Calculated properties

Q: What does LAK give for Mg3Cd3Se4S2 (space group Cm, monoclinic)?
A: The cell volume per atom is 27.1 Å³/atom.